DFT results

r²SCAN with semicore states gives an O atom (bonded to 2 In and 2 Zn at 1.97 to 2.18 Å) in amorphous In-Zn-O with In:Zn = 1:1 (pristine, quenched model 1) (remark: such values missed their lab check; a learned potential made the glass) a ¹⁷O quadrupole coupling C_Q (eQV_zz/h) of -1.36 MHz.
DFT-r2SCAN predicts that an O atom (bonded to 3 In and 1 Zn; 3.05 Å from the defect) at an O vacancy holding one H (charge +1; as H on metal; the missing O was bonded to 3 In and 1 Ga; nearest metals Ga at 1.9 Å, In at 2.3 Å, In at 2.4 Å, In at 2.5 Å and In at 3.0 Å) in a-InGaZnO4 at a low density of 5.53 g/cm³ (remark: such values missed their lab check; a learned potential made the glass) has a ¹⁷O quadrupole coupling C_Q (eQV_zz/h) of -1.14 MHz and an EFG tensor asymmetry of 0.67.
LAK on r²SCAN geometries predicts that an O atom (bonded to 1 Ga and 4 Zn; 3.95 Å from the defect) at an O vacancy holding one H (charge +1; as H on metal; the missing O was bonded to 1 Ga and 3 Zn; nearest metals Zn at 1.8 Å, Zn at 1.9 Å, Zn at 2.3 Å, Ga at 2.8 Å and Zn at 3.3 Å) in a-InGaZnO (In:Ga:Zn = 1:3:6) (remark: such values missed their lab check; a learned potential made the glass) has a ¹⁷O quadrupole coupling C_Q (eQV_zz/h) of -2.58 MHz.
DFT-r2SCAN gives an O atom (bonded to 2 In and 1 Ga at 1.84 to 2.30 Å) in a-InGaZnO (In:Ga:Zn = 2:2:1) (pristine, quenched model 1) (remark: such values missed their lab check; a learned potential made the glass) a ¹⁷O quadrupole coupling C_Q (eQV_zz/h) of 5.17 MHz and an EFG tensor asymmetry of 0.37.
DFT-r2SCAN predicts that an O atom (bonded to 2 Ga and 1 Zn at 1.84 to 2.02 Å) in amorphous Ga-Zn-O with Ga:Zn = 1:1 (pristine, quenched model 1) (remark: such values missed their lab check; a learned potential made the glass) has a ¹⁷O quadrupole coupling C_Q (eQV_zz/h) of 4.64 MHz and an EFG tensor asymmetry of 0.43.
HSE06 on r²SCAN geometries predicts that an O atom (bonded to 2 Ga and 1 Zn; 3.72 Å from the defect) (the lower in coupling of 2 such) at interstitial H (charge +1; as a hydroxyl; nearest metals Zn at 2.4 Å, Zn at 2.6 Å, Zn at 2.9 Å, In at 2.9 Å and In at 3.4 Å) in a-InGaZnO (In:Ga:Zn = 1:1:2) (remark: such values missed their lab check; a learned potential made the glass) has a ¹⁷O quadrupole coupling C_Q (eQV_zz/h) of 4.15 MHz.
HSE06 on r²SCAN geometries gives an O atom (bonded to 2 Ga and 2 Zn at 1.87 to 2.08 Å) in a-InGaZnO (In:Ga:Zn = 1:1:4) (pristine, quenched model 2) (remark: such values missed their lab check; a learned potential made the glass) a ¹⁷O quadrupole coupling C_Q (eQV_zz/h) of -2.42 MHz.
r²SCAN with semicore states gives an O atom (bonded to 1 In, 1 Ga and 2 Zn at 1.94 to 2.35 Å) in a-InGaZnO (In:Ga:Zn = 1:2:1) (pristine, quenched model 1) (remark: such values missed their lab check; a learned potential made the glass) a ¹⁷O quadrupole coupling C_Q (eQV_zz/h) of -2.47 MHz.
LAK on r²SCAN geometries gives an O atom (bonded to 3 Ga; 3.54 Å from the defect) (the higher in coupling of 2 such) at interstitial H (charge +1; as a hydroxyl; nearest metals Ga at 2.4 Å, Ga at 2.5 Å, Ga at 2.8 Å, Ga at 3.3 Å and Ga at 3.3 Å) in Ga2O3 (amorphous) (remark: such values missed their lab check; a learned potential made the glass; includes a lasting rearrangement of the glass) a ¹⁷O quadrupole coupling C_Q (eQV_zz/h) of 5.52 MHz.
HSE06 on r²SCAN geometries predicts that an O atom (bonded to 1 In, 1 Ga and 2 Zn at 1.93 to 2.20 Å) in a-InGaZnO (In:Ga:Zn = 3:1:1) (pristine, quenched model 2) (remark: such values missed their lab check; a learned potential made the glass) has a ¹⁷O quadrupole coupling C_Q (eQV_zz/h) of -1.20 MHz.
r²SCAN with semicore states gives an O atom (bonded to 2 Ga and 1 Zn at 1.81 to 1.92 Å) in a-InGaZnO (In:Ga:Zn = 1:4:1) (pristine, quenched model 2) (remark: such values missed their lab check; a learned potential made the glass) a ¹⁷O quadrupole coupling C_Q (eQV_zz/h) of 4.85 MHz.
HSE06 on r²SCAN geometries predicts that an O atom (bonded to 1 In and 2 Ga; 3.80 Å from the defect) at interstitial H (charge -1; as H on metal; nearest metals In at 1.8 Å, Ga at 2.7 Å, In at 2.8 Å, Ga at 2.9 Å and Ga at 3.1 Å) in amorphous In-Ga-O with In:Ga = 1:1 (remark: such values missed their lab check; a learned potential made the glass; usually not the lowest form at this charge) has a ¹⁷O quadrupole coupling C_Q (eQV_zz/h) of 6.57 MHz.